With GGA-PBEsol, we obtain for VW2GeSi5 (space group #42) a heat of formation of -0.41 eV atom⁻¹.
Calculations on In2Sb4Te9 (space group #8) with r2SCAN+D3(BJ) yield a heat of formation of -0.22 eV atom⁻¹.